r2SCAN-D4//PBE0-D3(BJ) run on gaseous Cr(CO)4 finished: energy of the quintet relative to the singlet = 66.2 kJ/mol
PBE0-D3(BJ)//ωB97X-D3(BJ) run on gaseous RuCl4 (remark: a ground state's spin is unsure) finished: energy of the quintet relative to the singlet = 6.1 kJ/mol, singlet–triplet energy difference (triplet minus singlet) = 22.0 kJ mol⁻¹